Simulation summary

formula & space group & system & theory & remark & result \\
\hline
single Cu impurity in carbon-doped silicon oxide (SiCOH) with 25% CH$_{2}$ bridging & - & q = +2, midgap Fermi level, mean over the most stable site in each supercell & DD-PBE0 on r²SCAN geometries & not checked against measurements; the glass is a bond-switching model; an electronic state is unsure; this method may prefer other sites & dissolution energy with respect to a free Cu atom 1.80 eV \\
copper dialuminide (CuAl$_{2}$) & No. 140 & $\mathrm{He_{i}}$ defect, most stable site, He next to 2 Al, host Al displaced off the lattice sites, He taken from He gas & r2SCAN & not checked against measurements & solution energy without ZPE correction 2.27 eV; ZPE-corrected solution energy 2.35 eV \\
TiAl3 & I4/mmm & Ga on Al's site, the lowest of the inequivalent sites & r2SCAN & not checked against measurements & solution energy of Ga relative to bulk Ga and bulk Al -0.03 eV \\
niobium metal (Nb) & No. 229 & bound vacancy–carbon pair, C coordinated by 6 Nb, vacancy formation energy included, C referenced to diamond & r²SCAN+rVV10 on rescaled r²SCAN geometries & not checked against measurements & solution energy without ZPE correction 1.48 eV \\